Calculated properties

According to r²SCAN's bands with HSE06's correction to the gap (with spin-orbit coupling), Sr3As4 in Fdd2 (temperature: 900, carriers: holes, doping: 19) has a computed energy gap including spin-orbit interaction of 1.15 eV.

According to DFT-r2SCAN, YPt2Ge in Pnma has a ρ_calc of 12.57 g cm⁻³, a formation energy ΔEcp relative to the most competing phases of -16 meV atom⁻¹, an E_coh of 5.94 eV/atom and a N(EF) of 0.32 per eV per atom.